- tetragonal As1 F1 La1 Rh1 (P4/nmm, No. 129), (101)-oriented surface, film thickness 3.6 Å: HSE06 hybrid DFT calculated electronic band gap 0.48 eV
- tetragonal intermetallic Zr2PdAl (P4/mmm, No. 123), Ta-on-Zr substitution (Ta_Zr), 1 out of 16: r2SCAN+rVV10 substitutional energy 0.69 eV
- In2AsBi (P-4m2): r2SCAN meta-GGA lattice constant a 4.540 Å, lattice constant c 6.455 Å
- orthorhombic barium nickel fluoride (BaNiF4) (Cmc2_1, No. 36), (010)-oriented surface, film thickness 7.2 Å: DFT (PBEsol) highest spin moment of any atom 1.628 μB